Calculations on an In atom (neighbours O at 2.04, 2.11 and 2.12 Å; H at 1.71 Å; nearest metal In at 3.23 Å; 1.71 Å from the defect) at an O vacancy holding one H (charge -1; as H on metal; the missing O was bonded to 3 In and 1 Zn; nearest metals Zn at 1.6 Å, In at 1.9 Å, In at 2.4 Å, In at 2.4 Å and Ga at 3.5 Å) in amorphous form of InGaZnO4 with r2SCAN meta-GGA (remark: such values missed their lab check, which had only other elements; a learned potential made the glass; metals trap two of the electrons, and in HSE06 such forms are almost never as stable as charge +1) yield a ¹¹⁵In C_Q of -405 MHz and a η_Q of 0.63.